Simulation summary

Q: What does r2SCAN+rVV10 give for 2-atom Al nanocluster on bare Si-Co-Si-terminated CoSi$_{2}$(111) (lowest flat-lying form)?
A: The minimum Al-Al interatomic distance in the cluster is 2.59 Å, the minimum distance to surface Co atoms is 2.40 Å, the Q$_{Bader}$ of the cluster is 2.37 e, the net Hirshfeld spin moment of the cluster is 0.0 μB and the metal–support adhesion energy of the whole cluster, with the free cluster held in its adsorbed shape (positive if bound) is 6.37 eV.